Calculated properties

We ran DFT-PBEsol on trigonal CSi (space group No. 156) (+1.5% biaxial strain in the (0001) plane) and found that its out-of-plane strain normal to (0001) is -0.319 %.

When GeSi3 (space group P3m1) (-1.5% uniaxial strain along [0001]) is calculated with DFT-r2SCAN, the orientationally averaged effective hole mass (harmonic average) is 0.215 mₑ, the energy difference ΔE with respect to the unstrained lattice is 3.148 meV/atom and the axial stress under uniaxial loading (tensile positive) is -3.226 GPa.